At the DFT-PBE level, Ta2NbCo8Al (C2/m) shows a formation energy of -0.28 eV/atom. According to MACE-MPA-0 (machine-learned potential), La2AgCuSi2 (P-6m2) has a formation energy of -0.56 eV/atom. According to PET-MAD-S 1.6 (machine-learned potential), Tl6SiGeF14 (#65) has a formation energy of -2.54 eV/atom. According to PBE+D3(BJ), a 2D slab of ordered Sb2Se1.5Te1.5 (#6) (layer number N = 1) has a formation energy of -0.11 eV/atom. At the MACE-MPA-0 (machine-learned potential) level, TiSnSe4O12 (#2) shows a formation energy of -1.45 eV/atom. At the DFT-PBEsol level, B2 RuAl (Pm-3m) shows a formation energy of -0.63 eV/atom. Experiment gives it a formation enthalpy of -120 kJ/mol. At the DFT (LDA) level, Y3Sc2InN6 (#25) (remark: doubtful: it includes the strain energy of another functional's geometry) shows a formation energy of -1.75 eV/atom. According to DFT-PBEsol, Hf2WTi2C5 (#160) has a formation energy of -0.77 eV/atom. At the r2SCAN+D3(BJ) level, HfTiV2Si8 (#8) shows a formation energy of -0.43 eV/atom. At the DFT-PBE level, BaCaTiNbO6 (P4mm) shows a formation energy of -2.97 eV/atom. At the LAK level, rhombohedral perovskite GaLaO3 (remark: doubtful: it includes the strain energy of another functional's geometry) shows a formation energy of -3.05 eV/atom. According to DFT-PBE, Ba2TiMnSb4 (#119) (remark: doubtful) has a formation energy of -0.60 eV/atom.